With HISS, we obtain for a nanosheet of bismuth telluride BiTe2 in C2/m (2-layer slab) a calculated direct band gap of 1.461 eV and a hole effective mass mh* harmonically averaged over directions of 0.191 mₑ.

With HSE06, we obtain for the (100) facet of trizinc diantimonide (Zn3Sb2) in P-1 (film thickness 12.7 Å) a calculated direct band gap of 0.935 eV.

Calculations on MgTaIrZn in F-43m with GAM yield a calculated direct band gap of 1.039 eV.

With LDA, we obtain for the (010) facet of scandium bismuth sulfide Sc3BiS6 in P21/m (film thickness 7.5 Å) a calculated direct band gap of 1.474 eV.

Calculations on a slab cut parallel to the (11-20) plane of magnesium hafnium arsenide MgHfAs2 (roughly 8 angstroms thick, using the ordered phase's crystallographic axes, outermost arsenic atoms replaced by phosphorus) with HSE06 yield a calculated direct band gap of 0.606 eV.

With HSE06, we obtain for the (010) facet of niobium copper telluride NbCuTe2 in P21/m (film thickness 3.8 Å) a calculated direct band gap of 0.972 eV.

Calculations on the (010) facet of gallium aluminum sulfide GaAlS3 in Pnma (film thickness 7.1 Å) with HSE06 yield a calculated direct band gap of 3.824 eV.

With TM, we obtain for a nanosheet of PtTeSe4 in P-1 (1-layer) a calculated direct band gap of 0.736 eV.

Calculations on the (010) facet of copper vanadium oxide CuVO3 in Cm (film thickness 6.3 Å) with HSE06 yield a calculated direct band gap of 0.906 eV.

Calculations on the (110) facet of ZnCd2SSe2 in Cmc21 (film thickness 18.6 Å) with r2SCAN+D4 yield a calculated direct band gap of 1.224 eV.

With r2SCAN+D3(BJ)-ATM, we obtain for a sheet of HfP2O6F2 in P-3m1 (2 layers) a calculated direct band gap of 5.531 eV.

Calculations on the (11-20) facet of cesium dibromoiodate(I) (CsIBr2) in R-3m (film thickness 9.6 Å) with HSE06 yield a calculated direct band gap of 2.950 eV.

With r2SCAN+D3(BJ)-ATM, we obtain for the (010) facet of yttrium aluminum nitride YAlN2 in Pna21 (film thickness 10.5 Å) a calculated direct band gap of 2.487 eV.

With WC, we obtain for the barium gold nitride Ba2AuN in R-3m a calculated direct band gap of 0.782 eV.

With PBEsol, we obtain for Rb2CaSn2Se4 in C2/m a calculated direct band gap of 0.768 eV.

Calculations on the (100) facet of strontium magnesium germanide SrMgGe in Pnma (film thickness 7.8 Å) with HISS yield a calculated direct band gap of 0.310 eV.